Simulation summary

DFT-HSE06 run on O-site Cl dopant in a-InGaZnO4 (3 K/ps quench), average over sites (remark: a learned potential made the glass; not checked against measurements) finished: ΔE for filling V_O with ½Cl2 (q = 0 → +1, EF = E_CBM, negative if favorable) = -1.63 eV, ΔE for filling V_O with ½Cl2 (q = +2 → +1, EF = E_CBM, negative if favorable) = -1.70 eV